DFT results

Si dangling-bond centre with three Si neighbours near the interface of SiO₂ and Si₀.₇₅Ge₀.₂₅(001) strained to Si, 0.8 Å into the Si0.75Ge0.25 from interface 2, total charge 0, reaction: Si-H → bare Si + H in a nearby bond by r2SCAN (remark: one path at one site in one model; the same calculation in HSE06 missed its lab check) -> activation energy of the forward reaction 2.34 eV
monoclinic hafnium(IV) oxide, Si-for-Hf substitution, charge -1, spin 1/2, about C1 symmetry, nucleus: O with 1 Si at 1.67 Å and 2 Hf at 2.10 to 2.18 Å, 1.67 Å from the atom with the most spin by r²SCAN on HSE06 geometries -> CQ(¹⁷O) -2.81 MHz, atomic spin population (Voronoi partitioning) 0.052 electrons
gas-phase dissociative ionization e⁻ + MoO2MeCl → MoO2Cl + CH3⁺ + 2 e⁻ by B2GP-PLYP-D3(BJ)//ωB97X-D3(BJ) (remark: not checked against measurements) -> thermodynamic threshold (T = 0 K) 12.82 eV
the gas-phase dissociative electron attachment e⁻ + Rh(hfac)(CO)2 → Rh(CO)2 + hfac⁻, hfac: hexafluoroacetylacetonato by ωB97M-V//ωB97X-D3(BJ) (remark: not checked against measurements) -> thermodynamic threshold (T = 0 K) 0.38 eV
AlH3(NMe3) adsorbed on bare NiAl(110), coverage 1.08 per nm², intact by r²SCAN+rVV10 -> shortest bond length between an Al atom of the adsorbate and an Ni atom of the surface 2.41 Å, shortest bond length between an H atom of the adsorbate and an Ni atom of the surface 1.53 Å, maximum change in Al–H bond length upon adsorption 0.247 Å, maximum change in Al–N bond length upon adsorption 0.028 Å
bare Mo(110) versus amorphous Si3N4 with 4.3 NH2 and 4.3 NH per nm², initial uptake of MoCl5 after the inhibitor 1,2,4-triazole (100 Pa; a layer with a one-molecule gap in each cell wherever it stays), precursor at 10 Pa by transition-state theory on r²SCAN+rVV10 (no better than guessing on published processes) (remark: this method missed its lab check on sticking probabilities; first steps on ideal surfaces, not a film's selectivity; one patch of a glass that a learned potential made; the slab has a lower form; this approach missed its lab check on selectivity; uptake on Mo(110) may be too high; uptake on Si3N4 may be too high) -> log10 of the relative uptake rate on Mo(110) versus Si₃N₄ at 250 °C 0.0, log10 of the relative uptake rate on Mo(110) versus Si₃N₄ at 400 °C 0.1, log10 of the relative uptake rate on Mo(110) versus Si₃N₄ at 550 °C 0.5
gas-phase reaction AlH2(EtCp) → AlH2 + EtCp by r²SCAN-D4//PBE0-D3(BJ) (remark: not checked against measurements) -> enthalpy change for the reaction at 298 K 317.5 kJ mol⁻¹
amorphous InGaZnO4 (cooled at 3 K/ps), Ga atom (bonded to 4 O; 2.89 Å from the defect) at interstitial H (charge -1; as H on metal; nearest metals Ga at 1.6 Å, Zn at 1.8 Å, Zn at 2.5 Å, Ga at 2.6 Å and Zn at 2.7 Å) by HSE06 on r²SCAN geometries (remark: such values missed their lab check; a learned potential made the glass; usually not the lowest form at this charge) -> quadrupole interaction constant C_Q of the ⁷¹Ga nucleus -12.9 MHz
fcc Rh(511) with a flat, clean surface, primitive surface cell by r2SCAN -> top interlayer relaxation Δd12 (negative = contraction) -7.4 %
otherwise clean Ge(001)-2×1, strained by −3.0% in its plane, reaction Cl* + H* → HCl(g) (recombinative desorption) at the two atoms of one dimer (Ge-Cl and Ge-H), 2.41 nm² cell by transition-state theory on RPBE//r²SCAN+rVV10 (remark: r2SCAN+rVV10 missed its lab check on barriers; the products lie above the transition state) -> log10 k (k in s⁻¹) at 300 °C 1.1, log10 k (k in s⁻¹) at 400 °C 2.9, log10 k (k in s⁻¹) at 500 °C 4.2
amorphous 1:4:1 indium-gallium-zinc oxide, O atom (bonded to 3 Ga and 1 Zn at 1.93 to 2.10 Å), defect-free, quenched sample 2 by r²SCAN with semicore states (remark: such values missed their lab check; a learned potential made the glass) -> C_Q (e²qQ/h) of ¹⁷O 2.66 MHz
isolated He⁰–Au⁰ atom pair, lowest electronic state found, relative to the separate atoms by scalar-relativistic r²SCAN (remark: not checked against measurements) -> interatomic potential at 2.4 Å 0.137 eV, interatomic potential at 2.6 Å 0.074 eV, interatomic potential at 2.8 Å 0.038 eV
polar orthorhombic (Pca21) ZrO₂ with Ce on 6.25% of the cation sites, (001) film at +3% biaxial strain, one quasi-random Zr30Ce2O64 cell, single domain, axis 1 the long one and 3 along the polarization as counted from fluorite by r²SCAN+rVV10 (remark: not checked against measurements) -> piezoelectric coefficient e33 -2.66 C m⁻², piezoelectric coefficient e31 -3.85 C m⁻², piezoelectric coefficient e32 -2.52 C m⁻², piezoelectric coefficient e15 -0.69 C m⁻², piezoelectric coefficient e24 0.42 C m⁻²
Si₄₂C₁₀O₆₄ model of amorphous silicon oxycarbide containing 9 at.% carbon and no hydrogen, one H2O molecule by PBE0-D3(BJ) on r²SCAN+rVV10 geometries (remark: not checked against measurements; the glass is a bond-switching model; for the intact gas, which may also react with the glass) -> insertion energy at the most favorable site (from the gas phase, negative when bound, median across 5 cells) -0.73 eV
fully strained (unrelaxed in-plane) epitaxial V layer on Re(0001) by rev-vdW-DF2 (remark: the same calculation in r2SCAN+rVV10 missed its lab check on wetting; the program warned about an electronic state) -> Eb(1 ML) = (E_slab + N E_atom − EML/slab)/N 5.50 eV
reaction TiCl4* + SiH3* → TiCl3* + SiH3Cl* on Si-terminated C49-TiSi2(021) (axes a < c < b) by rev-vdW-DF2 (remark: this method missed its lab check; a lower minimum lies just before the saddle; DFT didn't follow the whole path) -> ΔE‡ from the separately adsorbed reactants 0.73 eV
the aqueous equilibrium [Co(H2O)6]²⁺ + CN⁻ ⇌ [Co(CN)(H2O)5]⁺ + H2O, ligand, in any protonation state: cyanide by PBE0-D3(BJ)/SMD//B3LYP-D4 with 12 explicit outer waters (remark: the same calculation in ωB97M-V/SMD missed its lab check; the method's mean absolute error on like measurements is 2.2 log units) -> log10 of the stability constant at 25 °C 9.2
isolated Mo adatom on Mo(110) with in-surface Pt at a concentration of 1/4 ML by r²SCAN+rVV10 (remark: the added element's arrangement is assumed) -> closest Mo separation at the energetically most favourable adsorption site 2.39 Å, adatom height at the lowest-energy site, relative to the outermost atom of the clean surface 1.61 Å, Bader partial charge at the energetically preferred site 0.13 e, abs(ms) of the adatom from Hirshfeld partitioning, lowest-energy adsorption site 0.00 μ_B
splitting of chemisorbed C₂H₂ into adsorbed CHC and a hydrogen adatom on Si-terminated WSi₂(112) with the tetragonal structure by rev-vdW-DF2 -> C-H bond length in the transition state (breaking bond) 1.74 Å, magnitude of the TS imaginary frequency with the slab atoms held fixed 917 cm^-1, Bader charge on the adsorbate in the transition state (net) -2.29 e, ZPE correction to the forward barrier -0.15 eV
diamond cubic elemental silicon (Fd3̄m), substitutional W atom, neutral, 2 unpaired electrons by HSE06 (remark: from a small supercell, whose images affect the defect strongly) -> W self-force constant (same in all directions) 16.4 eV/Å²
splitting of the silicon model compound SiH₂F-SiH₃ at the Si-Si bond by the OH⁻ anion in water, 3 further explicit waters, etchant at 1 mol/L, associative path by PBE0-D3(BJ)/SMD//B3LYP-D4 (remark: this method missed its lab check; no saddle was found, so a constrained structure stands in for it; in ωB97M-V/SMD it lies below a neighboring minimum, so is no barrier from that side) -> first transition-state free energy with respect to infinitely separated reactants (silicon–oxygen bond formation and hydrogen transfer, 25 °C) 32.5 kJ mol⁻¹
layered hexagonal GaN co-doped with 8.33 cat% Mg and 8.33 cat% Si, held flat, stress-free, one quasi-random Ga40Mg4Si4N48 cell by r2SCAN (remark: not checked against measurements) -> energy above the wurtzite phase 448.2 meV per formula unit
SiH(CH₃)₃(a) → SiH(CH₃)₂(a) + CH₃(a) on the ruthenium (0001) surface by r²SCAN+rVV10//rev-vdW-DF2 (remark: not checked against measurements) -> ΔrE for separately adsorbed species -2.16 eV
MnP-type NiSi (Pnma), vacancy of Ni by PBEsol (remark: not checked against measurements) -> V_rel -4.5 Å3, dE_f/dε for biaxial strain in the (001) plane, tension positive 61 meV/%, strain derivative of the defect formation energy under uniaxial tension along [100] 3 meV/%